| formula | symmetry | system | method | remark | result |
|---|---|---|---|---|---|
| CuSn4 | Ccce | - | r²SCAN+SOC | - | electronic DOS in a window of about ±0.2 eV centered on the Fermi energy 0.392 states/eV per atom |
| CoH2O2 | P-3m1 | sheet, 2-layer slab | rev-vdW-DF2 | - | electronic DOS in a window of about ±0.2 eV centered on the Fermi energy 0.884 states/eV per atom; spin polarisation near the Fermi level -99.85 %; maximum atom-resolved spin moment 2.608 μ_B |
| AgCo | R-3m | (11-20) surface, 8.1 Å thick | WC | - | electronic DOS in a window of about ±0.2 eV centered on the Fermi energy 1.184 states/eV per atom; spin polarisation near the Fermi level -69.30 %; maximum atom-resolved spin moment 1.901 μ_B |
| B27 titanium monosilicide | - | (010) surface, 5.5 Å thick | LDA | - | electronic DOS in a window of about ±0.2 eV centered on the Fermi energy 0.641 states/eV per atom |
| MnP-type NiSi | Pnma | (001) surface, 8.3 Å film | AM05 | - | electronic DOS in a window of about ±0.2 eV centered on the Fermi energy 0.430 states/eV per atom |
| Si6VW2 | Immm | (001) surface, 4.8 Å thick | r²SCAN | - | electronic DOS in a window of about ±0.2 eV centered on the Fermi energy 0.849 states/eV per atom |
| C54 titanium disilicide | Fddd | (100) surface, 3.6 Å thick | PW91 | - | electronic DOS in a window of about ±0.2 eV centered on the Fermi energy 0.637 states/eV per atom |
| PbPd2Y2 | P4/mbm | (100) surface, 11.6 Å thick | vdW-DF-cx | doubtful | electronic DOS in a window of about ±0.2 eV centered on the Fermi energy 0.526 states/eV per atom |